First-principles data

W diffusion in bulk hcp Ru | PBEsol (remark: the same calculation in r2SCAN missed its lab check) | migration barrier of the pair of substitutional W and a vacancy on Ru sites 2.52 eV